Calculated properties

I/Ru(0001) with 7.9 I atoms nm⁻² adsorbed on the originally clean surface, removal of one surface atom as RuI4(g), A = 0.76 nm² per surface cell | RPBE//r2SCAN+rVV10 (remark: not checked against measurements; an upper bound) | E<sub>removal</sub> (easiest site found, any ligands from the surface): 3.15 eV
amorphous oxide of In and Zn in the atomic ratio 2:1, O atom (bonded to 2 In and 1 Zn; 3.98 Å from the defect) at an O vacancy with one H 3.1 Å away (charge -1; as H on metal; the missing O was bonded to 3 In; the metals nearest to the vacant site are In at 1.5 Å, In at 2.1 Å, In at 2.4 Å, Zn at 2.4 Å and In at 3.6 Å) | LAK on r2SCAN geometries (remark: such values missed their lab check; a learned potential made the glass; it may ionize in a larger cell; metals trap two of the electrons, and in HSE06 such forms are almost never as stable as charge +1; includes a lasting rearrangement of the glass) | nuclear quadrupole coupling constant C_Q of ¹⁷O: -3.55 MHz
wurtzite AlN co-doped with Zn (16.7% of cation sites) and Zr (16.7% of cation sites), (0001) epitaxial film, 0% biaxial strain, alloy modeled by one Al<sub>32</sub>Zn<sub>8</sub>Zr<sub>8</sub>N<sub>48</sub> SQS, polarization reversal of 48 formula units along the lowest path found without constraints | r2SCAN+rVV10 | V/N<sub>cation</sub> at the transition state: 22.82 Å³ | lattice parameter ratio c/a of the transition-state structure: 1.578 | calculated band-gap energy (at the transition state): 2.02 eV
amorphous Ga2O3, O atom (bonded to 4 Ga at 1.96 to 2.11 Å), defect-free, quenched sample 7 | r2SCAN with semicore states (remark: such values missed their lab check; a learned potential made the glass) | nuclear quadrupole coupling constant C_Q of ¹⁷O: -1.25 MHz
alpha-alumina (R-3c), zirconium-germanium pair (Zr<sub>Al</sub>–Ge<sub>Al</sub>), charge -1, spin 1/2, about C3 symmetry, nucleus: O with 2 Al at 1.78 to 1.79 Å and 1 Zr at 2.02 Å, 2.63 Å from the atom with the most spin, mean of 3 alike | r2SCAN on HSE06 geometries (remark: in a test radical the isotropic part was over 25% off the all-electron value) | isotropic part of the ¹⁷O hyperfine tensor: -1.10 MHz | ¹⁷O anisotropic hfi parameter (A∥ − a)/2: -2.67 MHz
reaction 1/2 [RhCl(CO)2]2(g) + 1/2 chd(g) → Rh(s) + 1/2 C6H6(g) + 2 CO(g) + HCl(g), chd: 1,3-cyclohexadiene | r2SCAN+rVV10//rev-vdW-DF2 (remark: this method missed its lab check, putting depositions too far uphill) | reaction Gibbs energy at 200 °C with all gaseous species at partial pressures of 1 bar: -0.08 eV | reaction Gibbs energy at 300 °C with all gaseous species at partial pressures of 1 bar: -0.42 eV
vanadium aluminum carbide (V<sub>2</sub>AlC) (P6<sub>3</sub>/mmc), MAX-phase structure under uniaxial tensile stress along [0001], lateral and shear stresses relaxed to zero | DFT-PBEsol | Cauchy stress at 1% tensile strain: 2.82 GPa | Cauchy stress at 2.5% tensile strain: 6.98 GPa | Cauchy stress at 5% tensile strain: 13.5 GPa | Cauchy stress at 7.5% tensile strain: 19.4 GPa | Cauchy stress at 10% tensile strain: 24.4 GPa | Cauchy stress at 12.5% tensile strain: 28.4 GPa
gallium antimonide (GaSb) (F-43m), H interstitial at the Sb-core 90° Shockley partial dislocation, Burgers vector 1/6⟨112⟩, line along ⟨110⟩, glide plane (111), core structure: glide set, with the double-period reconstruction, one defect per 17.3 Å of line | DFT-r2SCAN (remark: not checked against measurements) | Fermi level above the bulk VBM at which the defect in the bulk changes between charge states +1 and -1: 0.31 eV
gaseous CoCp(CO)(CNMe), name: carbonyl(cyclopentadienyl)(methyl isocyanide)cobalt | binary-encounter-Bethe (BEB) theory on G0W0 levels//ωB97X-D3(BJ) (remark: not checked against measurements) | electron collisional ionisation rate coefficient in a Maxwellian plasma with kT_e = 2 eV: 1.5e-15 m³/s | electron collisional ionisation rate coefficient in a Maxwellian plasma with kT_e = 3 eV: 8.1e-15 m³/s | electron collisional ionisation rate coefficient in a Maxwellian plasma with kT_e = 5 eV: 4e-14 m³/s | electron collisional ionisation rate coefficient in a Maxwellian plasma with kT_e = 10 eV: 1.9e-13 m³/s
oxygen interstitial close to the amorphous La<sub>2</sub>O<sub>3</sub>/amorphous SiO<sub>2</sub> interface, 1.8 Å from interface 1 in a-La<sub>2</sub>O<sub>3</sub>, bonded to 4 La for q = +2 and to 4 La for q = -2 | DFT-HSE06 (remark: one site in one model; a metastable level; includes a wider rearrangement of the stack; the defect moves or rebonds away from this site; not converged with the cell's size; this method missed its lab check; includes rebonding) | configuration coordinate displacement ΔQ for the 0/-1 transition: 24.9 amu^½ Å
aqueous Si-O scission with H<sub>3</sub>PO<sub>4</sub> as the etching species (Si(OH)<sub>2</sub>F-OSiH<sub>3</sub> cluster for SiO<sub>2</sub>), 2 additional explicit H₂O, etchant at 1 mol L⁻¹, associative reaction path | LC-ωPBE-D3(BJ)/SMD//B3LYP-D4 (remark: this method missed its lab check) | Gibbs free energy of the reactant complex relative to the separated reactants at 25 °C: 9.6 kJ/mol | first transition-state free energy referenced to the reactants at infinite separation (silicon–oxygen bond formation, 25 °C): 32.7 kJ/mol | ΔG(INT1, adduct) at 25 °C relative to separated reactants: 14.5 kJ/mol | free energy of the hydrogen-transfer transition state TS2 with respect to the isolated reactants at 25 °C: 50.1 kJ/mol | second-intermediate free energy referenced to the free reactants (adduct, 25 °C): 50.8 kJ/mol | G<sub>rel</sub> of the product complex (25 °C, reference: infinitely separated reactants): 28.1 kJ/mol
hydroxyl-covered monoclinic ZrO<sub>2</sub>(001) with a bridging OH density of 7.5 × 10¹⁴ cm⁻², N atom (in C9H17N2Zr; bonded to 2 C and Zr) of the adsorbed product of the step O-H* + ZrCp(NMe2)3 → O-Zr(C5H5)(NMe2)2* + HNMe2, adsorbate coverage of 0.93 per nm² | r2SCAN on r2SCAN+rVV10 geometries (remark: the product may have lower forms) | N Bader charge (ground state): -1.24 e | Q<sub>Bader</sub> of N (final state, incl. core-hole charge): -1.20 e | Bader electron gain ΔN of the adsorbate in response to core ionization (overestimates the transferred charge): 0.18